Calculated properties

Crystal	Space group	Case	Method	Density of states within about 0.4 eV of the Fermi level [states/eV per atom]	Spin polarisation near the Fermi level [%]	Largest spin moment on one atom [μB]
C20H16Br4FeS8Se8	P-1, no. 2	-2.4% equibiaxial strain in (010)	SCAN+rVV10	0.109	-38.31	3.784